First-principles data

When AgBi2Cl8 (#2) is calculated with r2SCAN+rVV10, the elastic modulus c44 is 4.8 GPa, the elastic modulus c55 is 6.7 GPa, the elastic modulus c66 is 3.6 GPa, the elastic modulus c14 is 1.9 GPa, the elastic modulus c15 is 3.9 GPa and the elastic modulus c16 is 2.6 GPa.
When AcHF4 (#63) is calculated with HSE06, the computed electronic band gap is 9.27 eV.
We ran r²SCAN on ThPaNi2As2 (#164) and found that its ħω_p is 2.52 eV, its Fermi-surface rms average of vF is 2.49 ×10⁵ m/s, its ρλ is 20.2 ×10⁻¹⁶ Ω m², its minimum plasma energy ħω_p is 1.87 eV, its Drude plasma energy (maximum over directions) is 3.48 eV and its electrical resistivity times electron mean free path (ρ·λ) for transport along the best axis is 10.8 ×10⁻¹⁶ Ω m².
We ran r²SCAN on Fe4RhPd (F-43m) and found that its ΔHf is -0.01 eV atom⁻¹.
We ran r2SCAN+rVV10 on C2H7ClN4O4S (#2) and found that its elastic modulus c24 is -6.5 GPa, its elastic modulus c25 is -7.1 GPa, its elastic modulus c26 is -2.0 GPa, its elastic modulus c34 is -0.4 GPa, its elastic modulus c35 is -2.7 GPa and its elastic modulus c36 is -0.5 GPa.
When CaMg2Au2Ga2 (#166) is calculated with r²SCAN, the gold 5d occupation number per atom is 9.7, the barycentre of the filled part of the Au 5d band referenced to the Fermi energy is -5.33 eV, the gallium 4s occupation number per atom is 1.6, the barycentre of the filled part of the Ga 4s band referenced to the Fermi energy is -6.43 eV, the gallium 4p occupation number per atom is 3.0 and the barycentre of the filled part of the Ga 4p band referenced to the Fermi energy is -2.61 eV.
We ran r²SCAN on MgNi9Sb2 (P4/mmm) and found that its elastic modulus c11 is 268 GPa, its elastic modulus c12 is 123 GPa, its elastic modulus c13 is 133 GPa, its elastic modulus c33 is 240 GPa, its elastic modulus c44 is 105 GPa and its elastic modulus c66 is 100 GPa.
We ran r²SCAN on La5Ir2Zn5 (#12) and found that its La 5d contribution to N(EF) in states per eV per La atom is 1.29, its La 4f contribution to N(EF) in states per eV per La atom is 0.13, its Ir 5d contribution to N(EF) in states per eV per Ir atom is 0.33 and its Zn 3d contribution to N(EF) in states per eV per Zn atom is 0.012.
When Rh6IrGa (#123) is calculated with r²SCAN, the electronic DOS at the Fermi energy is 0.78 per eV per atom.
We ran HSE06 on C6H15NO8 (#4) and found that its computed electronic band gap is 6.36 eV.
We ran r²SCAN on MgPt6Cu (#225) and found that its imaginary part of the dielectric constant due to interband transitions at 0.5 eV is 75, its imaginary part of the dielectric constant due to interband transitions at 0.75 eV is 77, its imaginary part of the dielectric constant due to interband transitions at 1 eV is 58, its imaginary part of the dielectric constant due to interband transitions at 1.25 eV is 34, its imaginary part of the dielectric constant due to interband transitions at 1.5 eV is 31 and its imaginary part of the dielectric constant due to interband transitions at 2 eV is 19.
When Tl2WI2Cl4 (#12) is calculated with r2SCAN+U+rVV10 shifted to the HSE06 gap, the index of refraction for 589 nm light polarized perpendicular to the bc-plane is 2.37, the refractive index along the b axis at 589 nm is 2.47 and the refractive index along the c axis at 589 nm is 2.49.